Compound	Symmetry	Theory	Density [g/cc]	Decomposition energy ΔE$_{d}$ (compound minus competing phases) [meV/atom]	Cohesive energy per atom [eV atom⁻¹]	DOS at the Fermi level [per eV per atom]
Sn3Ge	P-4m2	r²SCAN	5.54	39	3.34	0.04